Simulation summary

formula, functional, energy from the start [eV]
"Si: silicon with 4 H added, structure fcde6e", r2SCAN, -3.21